Calculated properties

When CuFeSe₂ (space group P4̄m2, tetragonal) is calculated with rVV10 (remark: not the ground state), the C12 is 15.41 GPa, the C13 is 14.45 GPa, the C33 is 35.49 GPa, the C44 is 9.85 GPa, the maximum local spin moment is 2.882 Bohr magnetons and the νH is 0.259.
We ran DFT (PBEsol) on CoAg₂Cu (space group P4/mmm, tetragonal) and found that its C12 is 91.44 GPa, its C13 is 126.2 GPa, its C33 is 174.3 GPa, its C44 is 72.50 GPa, its maximum local spin moment is 1.773 Bohr magnetons and its νH is 0.352.
When Mn2CuGe (space group P4/mmm) is calculated with DFT (PBEsol), the C12 is 136.3 GPa, the C13 is 133.6 GPa, the C33 is 249.4 GPa, the C44 is 112.9 GPa, the maximum local spin moment is 2.501 Bohr magnetons and the νH is 0.288.
We ran DFT (PBEsol) on FeNiZn2 (space group P4/mmm) and found that its C12 is 72.29 GPa, its C13 is 140.3 GPa, its C33 is 197.9 GPa, its C44 is 113.9 GPa, its maximum local spin moment is 2.338 Bohr magnetons and its νH is 0.311.